DFT results

With PBE, we obtain for TlCa3F4 (space group P4/mmm) a crystal density of 4.47 g/cm³, an energy relative to competing phases of 58 meV per atom, an energy of cohesion of 4.54 eV per atom and an electronic DOS g(E_F) of 0.27 per eV per atom.
With r²SCAN+rVV10, we obtain for NaLiTe (space group P-6m2, #187) a crystal density of 3.27 g/cm³, an energy relative to competing phases of 134 meV per atom and an energy of cohesion of 2.78 eV per atom.
With r2SCAN, we obtain for Ti2O3(OH)2·2H2O (space group C2/m, #12) a crystal density of 2.66 g/cm³, an energy relative to competing phases of 40 meV per atom and an energy of cohesion of 4.80 eV per atom.
Calculations on ScPb (space group P4/mmm, #123) with r2SCAN yield a crystal density of 8.58 g/cm³, an energy relative to competing phases of 97 meV per atom, an energy of cohesion of 3.85 eV per atom and an electronic DOS g(E_F) of 0.48 per eV per atom.
Calculations on Hg3Se2Cl2 (space group I213) with r²SCAN+rVV10 yield a crystal density of 7.42 g/cm³, an energy relative to competing phases of -61 meV per atom and an energy of cohesion of 2.05 eV per atom. As measured, it has a density of 7.65 g/cm³ (cubic, X-ray density).
With r2SCAN, we obtain for Nb2Al (space group I4/mmm, #139) a crystal density of 6.75 g/cm³, an energy relative to competing phases of 141 meV per atom, an energy of cohesion of 5.69 eV per atom and an electronic DOS g(E_F) of 0.59 per eV per atom. When Nb2Al (P42/mnm) is measured, the density is 6.87 g/cm³.
Calculations on Cu3InS4 (space group P-4m2, #115) with PBEsol yield a crystal density of 4.80 g/cm³ and an electronic DOS g(E_F) of 0.46 per eV per atom.
Calculations on cubic antiperovskite Ca3GeO (space group Pm-3m) with r2SCAN yield a crystal density of 3.33 g/cm³, an energy relative to competing phases of -20 meV per atom and an energy of cohesion of 4.34 eV per atom.
With r2SCAN, we obtain for CaNi2GeP (space group I4mm, #107) a crystal density of 5.69 g/cm³, an energy relative to competing phases of -8 meV per atom, an energy of cohesion of 4.48 eV per atom and an electronic DOS g(E_F) of 0.59 per eV per atom.
Calculations on LiHg(BF4)F2 (space group P1, #1) with r2SCAN yield a crystal density of 4.55 g/cm³ and an energy of cohesion of 4.10 eV per atom.
Calculations on MoTe4Br (space group P-1) with rev-vdW-DF2 yield a crystal density of 6.28 g/cm³ and an energy relative to competing phases of -5 meV per atom.
With r2SCAN, we obtain for LiZnSi (space group P6_3/mmc, #194) a crystal density of 3.64 g/cm³, an energy relative to competing phases of 123 meV per atom, an energy of cohesion of 2.67 eV per atom and an electronic DOS g(E_F) of 0.24 per eV per atom.